Computed values

compound; symmetry; method; result
orthorhombic ordered CuGe₀.₇₅Si₀.₂₅O₃; Pmm2; r2SCAN+rVV10; ΔHf -1.57 eV atom⁻¹
monoclinic LaMn₁₀Si₂; C2; r²SCAN; "second-order elastic constant C44 49.1 GPa; second-order elastic constant C55 83.2 GPa; second-order elastic constant C66 58.4 GPa; second-order elastic constant C15 -0.7 GPa; second-order elastic constant C25 -2.1 GPa; second-order elastic constant C35 -0.9 GPa"